{"compound": "Mg(OH)2/HfSe2 bilayer", "method": "HSE06 with r2SCAN's spin-orbit shift", "remark": "unreliable, as it has next to no gap", "theoretical band gap Eg of HfSe2 [eV]": 1.13, "theoretical band gap Eg of Mg(OH)2 [eV]": 4.69}
{"compound": "I-42d AgAlS2(101) on Fm-3m BaF2(110)", "method": "r2SCAN+rVV10", "work of separation per unit area [J m⁻²]": 0.824, "shortest nearest-neighbour distance across the interface [Å]": 1.71, "interface dipole [eV]": 2.23}